{"compound": "amorphous-phase InGaZnO4", "system": "Ga atom (bonded to 5 O; to 6 O without the defect; 2.25 Å from the defect) at an O vacancy (charge 0; the missing O was bonded to 2 In, 1 Ga and 1 Zn; nearest metals In at 1.8 Å, Zn at 1.9 Å, Ga at 2.2 Å, In at 2.7 Å and Zn at 3.2 Å)", "method": "r²SCAN", "remark": "such values missed their lab check; a learned potential made the glass", "quadrupole coupling C_Q of ⁷¹Ga [MHz]": 20.0, "field-gradient asymmetry η": 0.07}